[r²SCAN+rVV10//rev-vdW-DF2] SiH3SiH2* on Si-terminated tetragonal MoSi2(112) with Mo* preadsorbed at 19.4 nm⁻², A = 1.24 nm² (remark: the same calculation in rev-vdW-DF2 missed its lab check on clean surfaces; a pose with a barely broken bond is lower; an adsorbed state may be short-lived): energy of formation from SiH4(g) and H2(g) = -3.69 eV, shift in adsorption energy vs. the clean surface (positive if weaker) = -2.73 eV
[DD-PBE0] F at an interstitial site in amorphous In-Ga-Zn oxide (In:Ga:Zn = 3:1:1 at. ratio), fluoride site at q = -1, F–In bond lengths 2.20, 2.32 and 2.52 Å, EF at the CBM, referenced to ½F2 (remark: a learned potential made the glass; not checked against measurements; one site in one model): formation energy at charge -1 = -3.09 eV
[r2SCAN] a-InGaZnO4 at a low density of 4.75 g/cm³, Ga atom (bonded to 5 O; to 4 O without the defect; 2.44 Å from the defect) at interstitial H (charge -1; as a hydroxyl; nearest metals Ga at 2.4 Å, Zn at 2.6 Å, In at 2.8 Å, Zn at 3.3 Å and Zn at 3.4 Å) (remark: not checked against measurements; a learned potential made the glass; metals trap two of the electrons, and in HSE06 such forms are almost never as stable as charge +1; includes a lasting rearrangement of the glass; without the cell's charged background, about 0.2 eV higher per unit of positive charge; with the core hole its sign may differ): initial-state ΔBE(Ga 1s) vs. the Ga mean in the defect-free film = -0.05 eV, Ga 1s binding energy shift in the initial-state approximation, relative to the same atom without the defect = -0.41 eV
[rev-vdW-DF2] adsorbed CH3C on the Co/Si-terminated (100) surface of CoSi, A = 1.17 nm² (remark: not checked against measurements; the surface itself rearranges): mean energy of formation per adsorbate from CH4(g) and H2(g) at 8.5 per nm² = 2.39 eV, mean energy of formation per adsorbate from CH4(g) and H2(g) at 10.2 per nm² = 2.60 eV
[r²SCAN+rVV10] a shorted capacitor of tetragonal (P4mm) BaTiO3 (001) between SrO-ended SrRuO3(001) electrodes, 9 cation planes thick, ending in TiO2, cubic perovskite SrRuO3 strained to fit the film, abrupt single-domain model, polarity named as it started (remark: not checked against measurements; the film is so thin that its interfaces distort its middle; the film lost most of its polarization as it relaxed): out-of-plane zero-field polarization of the structure at the film center = 2.4 μC/cm2, D at the film center = 2.1 μC/cm2, through-thickness strain in the middle of the film relative to bulk strained to the same in-plane lattice = -1.5 %
[r²SCAN + T-matrix and Boltzmann transport] hexagonal gallium nitride, S_N, defect charge +1, conc. 1E20 cm-3, w/o free-carrier scattering, directional avg. (remark: this method missed its lab check on dopants that give free carriers; the defect's scattering is probably a little low): lattice thermal conductivity at 300 K with a boundary scattering length of 20 nm = 17.5 W/mK, lattice thermal conductivity at 300 K with a boundary scattering length of 100 nm = 41.8 W/mK, lattice thermal conductivity at 300 K with a boundary scattering length of 1000 nm = 90.2 W/mK
[r²SCAN+rVV10] a shorted capacitor of wurtzite AlN (0001) between Ag(110) electrodes, 8 cation planes thick, fcc Ag strained to fit the film, abrupt single-domain model, at the interface that the polarization points away from (remark: not checked against measurements; the electrode is strained by up to 7.0%; an electrode reconstructed): area-normalised count of contacts from film nitrogen to electrode silver = 16.8 per nm², shortest distance from a film nitrogen atom to an electrode silver atom = 2.23 angstrom, average N–Ag contact length (N in the film, Ag in the electrode) = 2.38 angstrom, area-normalised count of contacts from film aluminum to electrode silver = 16.8 per nm², shortest distance from a film aluminum atom to an electrode silver atom = 2.87 angstrom, average Al–Ag contact length (Al in the film, Ag in the electrode) = 2.99 angstrom
[RPBE//r²SCAN+rVV10] Ru(0001) (clean surface), reaction hexyne → C6H9* + H* (by C-H scission; hexyne = 3-hexyne), supercell area of 1.01 nm² (remark: not checked against measurements): ΔEr for forming the adsorbed products from the non-interacting reactants, with the surface annealed = -1.67 eV
[transition-state theory on optB88-vdW//r²SCAN+rVV10] non-crystalline HfO2 with 6.7 surface OH groups per square nanometer, reaction C4H12NSi* + H2 → C4H13NSi + H* at a full inhibitor layer of bis(dimethylamino)dimethylsilane (bound by SiMe2(NMe2)2 + H* → SiC4H12N* + C2H7N; 1.7 per nm²), in-plane cell area 1.19 nm², pressure of the gas 10 Pa (remark: r2SCAN+rVV10 missed its lab check on layers' densities and losses; from a constrained structure, not a true saddle; one patch of a glass that a learned potential made; with estimated vibrations): log10 of the site-normalised net rate (s⁻¹) at 150 °C, parallel reactions not considered = -29.8, log10 of the site-normalised net rate (s⁻¹) at 250 °C, parallel reactions not considered = -23.7, log10 of the site-normalised net rate (s⁻¹) at 350 °C, parallel reactions not considered = -19.6, log10 of the site-normalised net rate (s⁻¹) at 450 °C, parallel reactions not considered = -16.7
[vdW-DF2] disilazane adsorbed on bare Cu(111), molecular adsorption, coverage 1.14 nm⁻² (remark: the same calculation in r2SCAN+rVV10 missed its lab check): Ead (negative values indicate attraction to the surface) = -0.40 eV
[HSE06 at r²SCAN's lattice] diamond cubic Si (Fd-3m), Ga on Si's site next to interstitial H, charge 0, Cs symmetry: d(H–Si) at the defect (64-atom host supercell, 1 k-point) = 1.508 angstrom
[r²SCAN on r²SCAN+rVV10 geometries] α-cristobalite SiO2(101) with 4.9 Q³ silanols/nm², C atom (in C6H17N2OZr; bonded to 3 H and N; C-N 1.44 Å) of the adsorbed product of the step O-Zr(NEtMe)3* + H2O → O-Zr(NEtMe)2(OH)* + HNEtMe (earlier: Zr(NEtMe)4 binds at O-H and loses NEtMe as HNEtMe), surface coverage 0.61 nm⁻² (remark: the product may have lower forms): C Bader charge (ground state) = 0.39 e, net Bader charge of the core-ionized carbon atom, core-hole charge included = -0.74 e, Bader electrons gained by the adsorbate upon core-hole creation (overestimates the charge transfer) = 0.09
[HSE06] SiO2 on the polar faces of 4H-SiC (model 2), C atom (bonded to 3 Si at 1.78 to 1.79 Å; 0.0 Å from the defect's centre; 0.8 Å into the 4H-SiC from the interface at the C face (000-1) of 4H-SiC) at a C dangling bond (backed by three Si) (charge -1; 0.8 Å into the 4H-SiC from the interface at the C face (000-1) of 4H-SiC) in a stack (remark: one small model of the interface): ground-state intrinsic atomic orbital (IAO) charge on the carbon atom = -1.19 e
[PBEsol + Boltzmann transport with a constant mean free path] Pd5B2 (C2/c), r²SCAN geometry, b < c < a setting (remark: not checked against measurements): three-axis-averaged transverse orbital Δρ/ρ(0) at Bℓ = 100 T nm (ℓ the mean free path) = 2.7 %, three-axis-averaged transverse orbital Δρ/ρ(0) at Bℓ = 1000 T nm (ℓ the mean free path) = 59 %, longitudinal orbital magnetoresistance Δρ/ρ at Bℓ = 100 T nm, averaged over three axes = 1.4 %, longitudinal orbital magnetoresistance Δρ/ρ at Bℓ = 1000 T nm, averaged over three axes = 26 %
[r2SCAN] a regular Si-O bond near the interface of amorphous HfO2 on amorphous SiO2, 1.3 Å into the amorphous SiO2 from interface 1, total charge 0, reaction: Si-O + HF → Si-F + H-O (remark: one path at one site in one model; an end point may not be fully relaxed; more than one step, with one saddle converged; the path dips below its start; only H's modes are counted; not checked against measurements): zero-point energy of the transition state minus that of the reactant state, with hydrogen = -0.108 eV, ZPE correction to the forward barrier (D) = -0.076 eV, change in reverse barrier height due to zero-point energy, H case = -0.128 eV, ZPE(transition state) − ZPE(final state) for deuterium = -0.091 eV, zero-point energy correction to the reaction energy, with hydrogen = 0.020 eV, zero-point energy correction to the reaction energy, with deuterium = 0.014 eV
[PBE0-D3(BJ)] gas-phase reaction CH3CH(CH3)CHC(CH3)CH3 → Hdmpd + H2, Hdmpd: 2,4-dimethyl-1,3-pentadiene (remark: not checked against measurements): molar reaction enthalpy at 298 K = 126.4 kJ mol⁻¹, ΔS_rxn (298 K, 1 bar) = 123 J/(mol K)
[rev-vdW-DF2] AlBr_ads + H_ads → Al_ads + HBr_ads on the (321) surface of molybdenum (remark: this method puts whole depositions too far uphill): ΔE_rxn (species adsorbed separately) = 2.30 eV
[rev-vdW-DF2] CH3CH2C adsorbed on N/Ti-terminated TiN(100) (remark: this method missed its lab check): energy of formation from CH4(g) and H2(g) = 3.44 eV
[r²SCAN-D4//ωB97X-D3(BJ)] gaseous Cu(O2CH), name: (formato)copper (remark: not checked against measurements): vertical electron affinity (VEA) = 1.18 eV, electron affinity (adiabatic, anion rearranged) = 1.47 eV, anion vertical detachment energy (after anion rearrangement) = 1.86 eV
[optB88-vdW//r²SCAN+rVV10] W(110) (clean surface), reaction [C5H7O2]* + HfCp2Me2 → Me* + [C5H7O2]Hf(C5H5)2Me* (HfCp2Me2 = bis(cyclopentadienyl)dimethylhafnium) at a full inhibitor layer of acetylacetone (enol) (bound by Hacac → C5H7O2* + ½ H2; 2.7 per nm²), supercell area of 1.48 nm² (remark: not checked against measurements; an unconfirmed saddle): ΔE‡ relative to the separated reactants = 1.58 eV, ETS − EIS, with the adsorbed state as initial state (IS) = 2.38 eV
[CCSD(T)//ωB97X-D3(BJ)] e + AuCl → Au+ + Cl- + e (ion-pair production, gas phase) (remark: not checked against measurements): 0 K thermochemical threshold energy = 8.52 eV
[ωB97M-V//ωB97X-D3(BJ)] gas-phase dissociative ionization e⁻ + Al(iBu)2 → Al(iBu)⁺ + iBu + 2 e⁻ (remark: not checked against measurements): 0 K thermochemical threshold energy = 8.83 eV
[ωB97X-D3(BJ)] gaseous ScCl2(SMe)⁻, doublet, anion of: dichloro(methanethiolato)scandium: Hirshfeld charge q(Sc) = 0.18 e, algebraically smallest Hirshfeld charge of an individual chlorine atom = -0.40 e, maximum Cl partial atomic charge (Hirshfeld) = -0.39 e, Hirshfeld charge on the methanethiolato ligand = -0.40 e, Hirshfeld spin density on Sc = 0.94, Hirshfeld ρs per Cl atom = 0.02
[B2GP-PLYP-D3(BJ)//ωB97X-D3(BJ)] e + HfCl → Hf+ + Cl- + e (ion-pair production, gas phase) (remark: not checked against measurements; includes a large, rough spin-orbit shift; spin-contaminated; an atom's spin-orbit lowering may be too small): 0 K thermochemical threshold energy = 8.07 eV